{"formula": "KZnBe₃F₉", "sg": "P6̄c2, #188", "case": "temp. 300 K", "xc": "DFT (r2SCAN)", "cutoff frequency for 50% of the phonon heat transport in 100 nm grains [cm-1]": 55, "cutoff frequency for 90% of the phonon heat transport in 100 nm grains [cm-1]": 296}
{"formula": "ordered Mg₀.₇₅Zn₀.₂₅V₂O₄", "sg": "C2, #5", "case": "temp. 600 K", "xc": "r2SCAN+U", "cutoff frequency for 50% of the phonon heat transport in 100 nm grains [cm-1]": 94, "cutoff frequency for 90% of the phonon heat transport in 100 nm grains [cm-1]": 211}
{"formula": "SrScIrO6", "sg": "P312", "case": "at 300 K", "xc": "DFT (r2SCAN)", "cutoff frequency for 50% of the phonon heat transport in 100 nm grains [cm-1]": 61, "cutoff frequency for 90% of the phonon heat transport in 100 nm grains [cm-1]": 235}
{"formula": "spinel Y₂CdSe₄", "case": "temp. 300 K", "xc": "r2SCAN+rVV10", "cutoff frequency for 50% of the phonon heat transport in 100 nm grains [cm-1]": 42, "cutoff frequency for 90% of the phonon heat transport in 100 nm grains [cm-1]": 125}
{"formula": "SrPdTeO6", "sg": "P312", "case": "at 300 K", "xc": "DFT (r2SCAN)", "cutoff frequency for 50% of the phonon heat transport in 100 nm grains [cm-1]": 88, "cutoff frequency for 90% of the phonon heat transport in 100 nm grains [cm-1]": 275}
{"formula": "La2Hf2O5Te2", "sg": "I4/mmm", "case": "at 600 K", "xc": "r2SCAN+rVV10", "cutoff frequency for 50% of the phonon heat transport in 100 nm grains [cm-1]": 70, "cutoff frequency for 90% of the phonon heat transport in 100 nm grains [cm-1]": 311}
{"formula": "monoclinic PrSc₃(BO₃)₄", "case": "temp. 600 K", "xc": "DFT (r2SCAN)", "cutoff frequency for 50% of the phonon heat transport in 100 nm grains [cm-1]": 107, "cutoff frequency for 90% of the phonon heat transport in 100 nm grains [cm-1]": 397}
{"formula": "In₂GeS₄", "sg": "Pnma, #62", "case": "temp. 300 K", "xc": "DFT (r2SCAN)", "cutoff frequency for 50% of the phonon heat transport in 100 nm grains [cm-1]": 51, "cutoff frequency for 90% of the phonon heat transport in 100 nm grains [cm-1]": 107}
{"formula": "Zr₃Pt₄Sb₄", "sg": "I4̄2m, #121", "case": "temp. 300 K", "xc": "DFT (r2SCAN)", "cutoff frequency for 50% of the phonon heat transport in 100 nm grains [cm-1]": 56, "cutoff frequency for 90% of the phonon heat transport in 100 nm grains [cm-1]": 137}
{"formula": "Y₃Au₃Sb₄", "sg": "I4̄3d, #220", "case": "temp. 600 K", "xc": "DFT (r2SCAN)", "cutoff frequency for 50% of the phonon heat transport in 100 nm grains [cm-1]": 29, "cutoff frequency for 90% of the phonon heat transport in 100 nm grains [cm-1]": 72}
{"formula": "ordered Hg₀.₅Zn₀.₅Te", "sg": "Cm, #8", "case": "temp. 300 K", "xc": "r2SCAN+rVV10", "cutoff frequency for 50% of the phonon heat transport in 100 nm grains [cm-1]": 38, "cutoff frequency for 90% of the phonon heat transport in 100 nm grains [cm-1]": 81}
{"formula": "La₃Bi₅O₁₂", "sg": "I4̄3m, #217", "case": "temp. 300 K", "xc": "DFT (r2SCAN)", "cutoff frequency for 50% of the phonon heat transport in 100 nm grains [cm-1]": 30, "cutoff frequency for 90% of the phonon heat transport in 100 nm grains [cm-1]": 144}
{"formula": "BiCdS₂Cl", "sg": "Pnma, #62", "case": "temp. 300 K", "xc": "DFT (r2SCAN)", "cutoff frequency for 50% of the phonon heat transport in 100 nm grains [cm-1]": 36, "cutoff frequency for 90% of the phonon heat transport in 100 nm grains [cm-1]": 138}
{"formula": "Ga₄CO₄", "sg": "Cmc2₁, #36", "case": "temp. 600 K", "xc": "DFT (r2SCAN)", "cutoff frequency for 50% of the phonon heat transport in 100 nm grains [cm-1]": 78, "cutoff frequency for 90% of the phonon heat transport in 100 nm grains [cm-1]": 194}
{"formula": "BaYInO4", "sg": "P21/c", "case": "at 300 K", "xc": "DFT (r2SCAN)", "cutoff frequency for 50% of the phonon heat transport in 100 nm grains [cm-1]": 52, "cutoff frequency for 90% of the phonon heat transport in 100 nm grains [cm-1]": 200}
{"formula": "Cu₂ZnO₄", "sg": "I4₁/amd, #141", "case": "temp. 300 K", "xc": "DFT (r2SCAN)", "cutoff frequency for 50% of the phonon heat transport in 100 nm grains [cm-1]": 107, "cutoff frequency for 90% of the phonon heat transport in 100 nm grains [cm-1]": 254}